[r²SCAN+rVV10] 2L-TaTe4I: normal interface stiffness (Knn) = 40.2 GPa/nm, shear stiffness = 10.4 GPa/nm, interlayer distance between facing atomic planes = 2.35 angstrom
[r²SCAN+rVV10] 2L-TaFeTe3: normal interface stiffness (Knn) = 51.4 GPa/nm, shear stiffness = 20.9 GPa/nm, interlayer distance between facing atomic planes = 2.65 angstrom
[r²SCAN+rVV10] 2L-ZrNbS4: normal interface stiffness (Knn) = 71.0 GPa/nm, shear stiffness = 21.0 GPa/nm, interlayer distance between facing atomic planes = 2.90 angstrom
[r²SCAN+rVV10] 2L-CrPS3: normal interface stiffness (Knn) = 54.9 GPa/nm, shear stiffness = 12.4 GPa/nm, interlayer distance between facing atomic planes = 3.28 angstrom
[r²SCAN+rVV10] bilayer ScTe3: normal interface stiffness (Knn) = 55.9 GPa/nm, shear stiffness = 13.4 GPa/nm, interlayer distance between facing atomic planes = 3.74 angstrom
[r²SCAN+rVV10] bilayer MgCl2 (space group 164) (remark: this method failed a lab check: normal stiffness): normal interface stiffness (Knn) = 40.9 GPa/nm
[r²SCAN+rVV10] 2L-WAg2S4: normal interface stiffness (Knn) = 44.4 GPa/nm, shear stiffness = 13.0 GPa/nm, interlayer distance between facing atomic planes = 2.54 angstrom
[r²SCAN+rVV10] 2L-FeGa2S4: normal interface stiffness (Knn) = 46.8 GPa/nm, shear stiffness = 12.0 GPa/nm, interlayer distance between facing atomic planes = 3.19 angstrom
[r²SCAN+rVV10] 2L-IrNiTe4: normal interface stiffness (Knn) = 101 GPa/nm, shear stiffness = 27.1 GPa/nm, interlayer distance between facing atomic planes = 2.60 angstrom
[r²SCAN+rVV10] 2L-Mg3Si2O5(OH)4 (remark: this method failed a lab check: normal stiffness): normal interface stiffness (Knn) = 75.4 GPa/nm
[r²SCAN+rVV10] 2L-PbF4 (remark: this method failed a lab check: normal stiffness): normal interface stiffness (Knn) = 108 GPa/nm
[r²SCAN+rVV10] 2L-SrPSe3: normal interface stiffness (Knn) = 35.5 GPa/nm, shear stiffness = 7.90 GPa/nm, interlayer distance between facing atomic planes = 3.25 angstrom
[r²SCAN+rVV10] bilayer ZrI2 (remark: this method failed a lab check: normal stiffness): normal interface stiffness (Knn) = 41.0 GPa/nm
[r²SCAN+rVV10] 2L-WCu2Se4: normal interface stiffness (Knn) = 54.7 GPa/nm, shear stiffness = 23.0 GPa/nm, interlayer distance between facing atomic planes = 2.60 angstrom
[r²SCAN+rVV10] 2L-AuSe: normal interface stiffness (Knn) = 66.1 GPa/nm, shear stiffness = 35.5 GPa/nm, interlayer distance between facing atomic planes = 1.59 angstrom
[r²SCAN+rVV10] bilayer AgGaP2Se6: normal interface stiffness (Knn) = 45.3 GPa/nm, shear stiffness = 13.4 GPa/nm, interlayer distance between facing atomic planes = 3.29 angstrom
[r²SCAN+rVV10] 2L-PdSe2: normal interface stiffness (Knn) = 76.1 GPa/nm, shear stiffness = 26.6 GPa/nm, interlayer distance between facing atomic planes = 2.42 angstrom
[r²SCAN+rVV10] 2L-NiO2 (remark: this method failed a lab check: normal stiffness): normal interface stiffness (Knn) = 97.7 GPa/nm
[r²SCAN+rVV10] 2L-BaSnF4 (remark: this method failed a lab check: normal stiffness): normal interface stiffness (Knn) = 37.8 GPa/nm